DFT results

freestanding HfO2 membrane with (010) faces and 2 cation layers, derived from the centrosymmetric Pbcn polymorph, indices in the a, b, c = 4.9, 5.7, 5.2 Å setting, adsorbate-free / one-shot HSE06 on r2SCAN+rVV10 orbitals and geometries (remark: not checked against measurements) / γ_surf (mean of both faces) 1.36 J m-2 / relative energy ΔE referenced to monoclinic P21/c bulk 1146.1 meV per cation / E(parent bulk) − E(monoclinic P21/c bulk) 65.4 meV per cation
isolated slab with 5 metal-atom layers built from bulk P21/c Hf0.5Zr0.5O2 in the (010) orientation, plane-by-plane Hf/Zr ordering, uncovered surfaces / HSE06 on r2SCAN+rVV10 geometries (remark: not checked against measurements; it may have no barrier to the lower form; only metastable) / γ_surf (mean of both faces) 1.70 J m-2 / relative energy ΔE referenced to monoclinic P21/c bulk 562.9 meV per cation / magnitude of the vacuum-level offset between the two faces 0.17 eV
t-ZrO2 (001) slab in vacuum (P42/nmc, 6 cation layers), indexing cell: 3.6 × 3.6 × 5.2 Å, surface substitution: O → 2 Cl, count on each face: 1 per 26 Å² cell / HSE06 on r2SCAN+rVV10 geometries (remark: not checked against measurements; it may have no barrier to the lower form; only metastable) / γ_surf (mean of both faces, relative to the crystal and free HCl and H2O at 0 K) 1.17 J m-2 / ΔE vs. bulk m-phase (P21/c) and free HCl and H2O at 0 K 409.7 meV per cation / E_sub per substitution of 2 Cl for one O on the pristine slab, using HCl and producing H2O (negative when energetically favoured) -0.168 eV / magnitude of the vacuum-level offset between the two faces 0.00 eV / ionization energy shift with respect to the bare film (referenced to the bulk band edge, average of both faces) 1.32 eV